Within GFN1-xTB (tight binding), GeSi2N4 in P21/m (+1% biaxial strain in the (010) plane, other dimensions held) is found to have a computed band gap of 3.39 eV.